Computed values

Within r²SCAN+DMFT at 600 K with no U on the anions and a fixed double counting, MnFeNS (Pna21) (double counting: fixed, bands: r2scan, kelvin: 600, wavelength: 5000) (remark: as a metal, which may be false) is found to have a paramagnet's gap in DMFT's optics of 0.0 eV, a reflectance at 5000 nm by DMFT of 82 %, an absorption coefficient at 5000 nm by DMFT of 25.0 per μm, a weight of the conductivity under 0.5 eV by DMFT, as a share of the bands' of 77 %, a solar absorptance of a flat surface by DMFT of 43 % and a daylight transmittance of a metal's 10 nm film by DMFT of 40 %. Li2Sc2CO2 (R-3m) was studied in PBEsol, of the electrons alone, at long wavelengths, where its refractive index equals 3.222 and its birefringence equals 1.377. A (123)-oriented surface of copper(I) perrhenate (CuReO₄) (I4̄) was studied in r²SCAN+U, where its surface energy equals 0.17 J/m². Sr₂Si₅N₈(110) (Cc) was studied in r²SCAN (remark: may be polar), where its surface energy equals 2.11 J/m². Nb₂TaHO₃(201) (P4/mmm) was studied in r²SCAN, where its work function equals 3.86 eV. Gd8Sc8W7TeO48 (P1) was studied in r²SCAN (remark: the magnetic order is undecided), where its largest atomic moment equals 6.88 μB and its lead of parallel spins over the best other order equals -1 meV per magnetic atom. Within HSE, Pt₃Zr₃Sb₄ (I4̄3d) is found to have a calculated least direct gap of 1.37 eV. Cs2LiPO4 (Cmc21) was studied in r²SCAN, where its density equals 4.31 g/cm³, its energy above competing phases equals -20 meV/atom and its cohesive energy equals 4.66 eV/atom.